r2SCAN predicts that a neutral gallium-on-arsenic antisite defect (GaAs) (site 4 of 5) in Ga2Al4PAs5 in P3m1, trigonal (supercell size: 36 atoms, reference: pure elements) (remark: doubtful: it includes the strain energy of another functional's geometry) has a defect formation enthalpy ΔH_f of 3.50 eV.

EAM (force field) predicts that TaW6 in C2/m, monoclinic has a frequency of the lowest Γ-point optical mode (negative values denote imaginary frequencies) of 111.5 1/cm.